Simulation summary

| compound | space group | functional | result |
|---|---|---|---|
| Co₂NiFe | #123 | PBE | ρ 8.685 g/cm^3; average nearest-neighbor distance ⟨d_NN⟩ 2.497 Å; lattice parameter a 3.531 Å; unit-cell edge length c 3.564 Å; mean Ni–neighbor distance (12 nearest neighbors) 2.505 Å; mean Co–neighbor distance (12 nearest neighbors) 2.505 Å |
| Sc₄Ga₃AlN₈ | #8 | PBEsol | ρ 5.384 g/cm^3; average nearest-neighbor distance ⟨d_NN⟩ 2.145 Å; lattice parameter a 19.94 Å; lattice parameter b 3.077 Å; unit-cell edge length c 5.329 Å; β (conventional cell) 95.11 ° |
| MnCoPtNi | #74 | PBEsol | ρ 12.69 g/cm^3; average nearest-neighbor distance ⟨d_NN⟩ 2.544 Å; lattice parameter a 5.181 Å; lattice parameter b 7.298 Å; unit-cell edge length c 5.088 Å; mean Co–neighbor distance (12 nearest neighbors) 2.572 Å |
| K2AgSb | Cmcm | PBE | ρ 3.619 g/cm^3; average nearest-neighbor distance ⟨d_NN⟩ 3.165 Å; lattice parameter a 10.61 Å; lattice parameter b 8.353 Å; unit-cell edge length c 6.375 Å; mean Ag–neighbor distance (2 nearest neighbors) 2.723 Å |